| formula | symmetry | system | theory | remark | result |
|---|---|---|---|---|---|
| amorphous oxide with a metal composition of In:Ga:Zn = 1:3:6 | - | Zn atom (neighbours O at 1.94, 1.97 and 2.05 Å; H at 1.62 Å; nearest metal Ga at 3.10 Å; 1.62 Å from the defect) at an O vacancy with one H 3.6 Å away (charge -1; as H on metal; the missing O was bonded to 4 Zn; the metals nearest to the vacant site are Zn at 1.6 Å, In at 1.6 Å, Zn at 1.9 Å, Zn at 3.3 Å and Zn at 3.5 Å) | LAK on r2SCAN geometries | such values missed their lab check; a learned potential made the glass; metals trap two of the electrons, and in HSE06 such forms are almost never as stable as charge +1 | ⁶⁷Zn quadrupolar coupling constant C_Q 10.7 MHz; EFG asymmetry parameter η 0.12 |
| HF-induced Si–C bond scission in Si(OH)F2–CH3 (low-k OSG cluster model) in water | - | with 3 extra explicit water molecules and 1 M etchant, via an associative route | ωB97M-V/C-PCM//B3LYP-D4 | this method missed its lab check | G(product complex) − G(separated reactants) at 25 °C -66.3 kJ/mol |
| bare Pt(100) | - | recoil ejection of Pt from the surface, kick along the outward normal to the Pt atom, which has 8 Pt-Pt bonds to the surface and is outermost, 1.23 nm² cell at 0 K, one trajectory after a recoil of 7.418 eV | r2SCAN molecular dynamics | - | force on platinum directed back towards the surface at 21.64 fs 1.82 eV/Å; force on platinum directed back towards the surface at 39.55 fs 2.18 eV/Å; force on platinum directed back towards the surface at 63.12 fs 2.63 eV/Å; force on platinum directed back towards the surface at 85.58 fs 2.64 eV/Å; force on platinum directed back towards the surface at 118.26 fs 2.26 eV/Å; force on platinum directed back towards the surface at 160.26 fs 1.39 eV/Å |
| uncoated rutile-phase TiO2(110) | - | ordered monolayer of the alcohol C10H5F17O (R-OH → RO* + H*, R = 1H,1H,2H,2H-perfluorodecyl, H* on a surface anion), 1-molecule cell, 2.61 molecules/nm² | optB88-vdW on rev-vdW-DF2 geometries | this kind of calculation missed its lab check; sensitive to the slab's thickness; such changes were mostly too negative | work function shift ΔΦ on coating (vacuum-level step, excluding band bending) -0.49 eV |
| amorphous oxide with a metal composition of In:Ga:Zn = 2:1:2 | - | O atom (bonded to 2 In and 1 Ga; 2.98 Å from the defect) at an O vacancy holding one H (charge +1; as H on metal; the missing O was bonded to 3 In and 1 Zn; nearest metals In at 1.8 Å, Zn at 2.0 Å, In at 2.2 Å, Ga at 3.5 Å and Zn at 3.7 Å) | r²SCAN | not checked against measurements; a learned potential made the glass; includes a lasting rearrangement of the glass; without the cell's charged background, about 0.2 eV higher per unit of positive charge; with the core hole its sign may differ | O 1s XPS binding energy shift (initial-state approximation) referenced to the mean of all O sites in the defect-free film 0.15 eV; O 1s binding energy shift in the initial-state approximation, relative to the same atom without the defect -0.13 eV |
| H_i near the a-ZrO2/a-Al2O3 interface | - | d = 0.3 Å from interface 2 into a-Al2O3, bonding: 1 O (q = +1), 2 Zr (q = -1), EF = VBM of a-ZrO2, reference: molecular H2 | HSE06 | one site in one model; its depth differs with its charge; not checked against measurements | formation energy, charge state +1 -3.06 eV |
| reaction Hf(cyclo[C(CH2)CHCHCHCH])* → Hf* + cyclo[C(CH2)CHCHCHCH]* on Hf/N-terminated HfN(100) | - | - | rev-vdW-DF2 | this method missed its lab check; DFT didn't follow the whole path | Ea from the adsorbed reactant 1.75 eV |
| rutile GeO2 | P42/mnm | Al on Ge's site next to a vacancy of O, charge 0, spin 1/2, about C2v symmetry, nucleus: Ge with 5 O at 1.83 to 1.90 Å, with the most spin, mean of 2 alike | HSE06 | this charge is never the stable one | ⁷³Ge quadrupolar coupling constant 19.5 MHz; EFG asymmetry parameter η 0.30; Voronoi spin population of the atom 0.234 electrons; s-projected spin magnetization within the atom's PAW sphere 0.060 electrons; spin-up minus spin-down p occupation in the atom's PAW sphere 0.052 electrons; d contribution to the site's PAW-sphere spin magnetisation 0.013 electrons |